Simulation summary

crystal & theory & remark & result \\
\hline
cubic GaAs(110)/tetragonal CuGaSe2(110) & r2SCAN+rVV10 with HSE06 band edges & this method missed its lab check & conduction band offset ΔEc (positive if lower in CuGaSe2) 0.29 eV \\
zinc-blende ZnTe(100)/cubic InAs(100), lattice match 3 & r2SCAN+rVV10 with HSE06 band edges & this method missed its lab check & conduction band offset ΔEc (positive if lower in InAs) 1.89 eV \\
cubic CdS(110)/tetragonal CuGaTe2(110) & r2SCAN+rVV10 & this method missed its lab check & conduction band offset ΔEc (positive if lower in CuGaTe2) -0.78 eV \\
cubic Si(110)/tetragonal CuInS2(110) & r2SCAN+rVV10 & this method missed its lab check & conduction band offset ΔEc (positive if lower in CuInS2) 0.47 eV \\